Simulation summary

1. rhombohedral SrCo(SO₄)₂ [R3̄, no. 148]: r2SCAN+U other spins edge below the valence band top 0.22 eV, other spins edge above the conduction band bottom 2.01 eV
2. RbHgFe2Cl8 [C2/m]: r2SCAN+U+rVV10 other spins edge below the valence band top 1.67 eV, other spins edge above the conduction band bottom 0.52 eV
3. Rb2UCl5F [Cm]: r2SCAN+U other spins edge below the valence band top 1.79 eV, other spins edge above the conduction band bottom 0.78 eV
4. orthorhombic C₆H₄CuN₄O₂ [P2₁2₁2₁, no. 19]: r2SCAN+rVV10 other spins edge below the valence band top 0.21 eV, other spins edge above the conduction band bottom 1.51 eV
5. KLiReF6 [P-31c]: r2SCAN other spins edge below the valence band top 3.91 eV, other spins edge above the conduction band bottom 1.56 eV
6. trigonal EuB₁₂H₁₂ [P31c, no. 159]: r2SCAN other spins edge below the valence band top 3.62 eV, other spins edge above the conduction band bottom 0.26 eV
7. monoclinic Zn₂RhF₈ [C2/m, no. 12]: r2SCAN other spins edge below the valence band top 0.27 eV, other spins edge above the conduction band bottom 1.86 eV
8. triclinic HgNpCl₅ [P1̄, no. 2]: r2SCAN+rVV10 other spins edge below the valence band top 0.46 eV, other spins edge above the conduction band bottom 0.59 eV